Simulation summary

SrTiO3(100) with a SiS2(010) overlayer was studied in r2SCAN+rVV10, where its interfacial work of separation equals 0.420 J m-2, its shortest interfacial contact distance equals 2.82 angstrom and its potential step due to the interface dipole equals -0.940 eV.
Within r²SCAN, MgZr3O [Pm-3m] (remark: the crystal is unstable) is found to have a −ΔE for reaction with Mg(s) of 0.19 eV per Mg atom.
Within r2SCAN+rVV10, Rb2HgO2(001) with a tetragonal BaTiO3(100) overlayer is found to have an interfacial work of separation of 1.71 J m-2, a shortest interfacial contact distance of 2.10 angstrom and a potential step due to the interface dipole of 4.63 eV.
Sn3Zn4CdHg3PbO16(110) surface [P1, #1] was studied in r²SCAN, where its surface formation energy equals 0.84 J m-2.